Within SCAN, MnSe₂ (Pa3̄, cubic) (spins ferromagnetic) is found to have a magnetic moment per atom of 1.1 Bohr magnetons per atom. Experimentally, MnSe2 (P-3m1) has a saturation moment per atom of 1.3 μB (monolayer, film, approximate, MBE-grown on GaSe-seeded GaAs).

Within DFT (PBEsol), CoFePd (I4mm, tetragonal) is found to have a magnetic moment per atom of 1.6 Bohr magnetons per atom.

Within revPBE, Ca₂MnO₆Ti (P4/mmm, tetragonal) (at 12 GPa) (remark: not the ground state) is found to have a magnetic moment per atom of 0.3 Bohr magnetons per atom.

Within DFT (PBEsol), CrO₆VW (P4̄2₁m, tetragonal) (+1.2% biaxial strain in the (001) plane) is found to have a magnetic moment per atom of 0.5 Bohr magnetons per atom.

Within PBE+U, Co₂F₆Mn₂O (Fd3̄m, cubic) is found to have a magnetic moment per atom of 1.5 Bohr magnetons per atom.

Al₂Ni₃ (P4/mmm, tetragonal) (+1.5% biaxial strain in the (001) plane) was studied in DFT (PBEsol), where its magnetic moment per atom equals 0.0 Bohr magnetons per atom.

Fe₂LaO₅Sr (Pmc2₁, orthorhombic) was studied in PBE+U, where its magnetic moment per atom equals 0.1 Bohr magnetons per atom.

MnFe2PtPd8 (Pmm2) was studied in DFT (r2SCAN), where its magnetic moment per atom equals 1.2 Bohr magnetons per atom.